DFT results

wurtzite aluminium nitride in P6$_3$mc, no. 186, Be$_{Al}$-C$_{N}$ associate, charge -1, spin 1/2, about C3v symmetry, nucleus: Al with 4 N at 1.89 to 1.90 Å, 4.79 Å from the atom with the most spin, mean of 3 alike | r2SCAN on HSE06 geometries | quadrupole coupling eQVzz/h of ²⁷Al 0.89 MHz | net spin on the atom (in its Voronoi cell) 0.005 electrons
θ-aluminium oxide, F$_{O}$-N$_{O}$ associate, charge -1, spin 1/2, on the O site with 3 Al at a mean 1.83 Å and the O site with 4 Al at a mean 1.93 Å, about C1 symmetry, nucleus: Al with 3 O at 1.77 to 1.80 Å and 1 F at 1.82 Å, with the most spin | r2SCAN on HSE06 geometries (remark: this charge is never the stable one) | quadrupole coupling eQVzz/h of ²⁷Al 8.70 MHz | net spin on the atom (in its Voronoi cell) 0.268 electrons